Calculated properties

C-substituted t-phase Hf₀.₅Zr₀.₅O₂ (space group P42/nmc), 3.12% of anion sites C, 3.12% of O sites vacant for charge compensation (zero stress, one Hf₁₆Zr₁₆C₂O₆₀ special quasirandom structure (SQS)) was studied in r2SCAN+rVV10, where its effective coordination number of hafnium equals 6.6, its mean bond length around Hf equals 2.138 Å, its effective coordination number of zirconium equals 6.8, its mean bond length around Zr equals 2.172 Å, its effective coordination number of oxygen equals 3.4 and its mean bond length around O equals 2.154 Å.